orthorhombic CrNdO₃(001) surface
functional: r²SCAN+U
γ_surf: 1.8 J/m²

Y₇Lu₈SbO₂₄ (space group P-3m1, No. 164)
functional: r²SCAN0
calculated density: 7.20 g/cc
ΔE vs. competing phases: 135 meV atom⁻¹

BiLuO₂ (space group R-3m, No. 166)
functional: DFT (r2SCAN)
compression modulus: 121 GPa

SnTi₃O(130) surface (space group Cmcm, No. 63)
functional: the study of adsorption in HSE06+D4 (starting from r²SCAN's structures)
H adsorption energy (HSE06+D4): -1.43 eV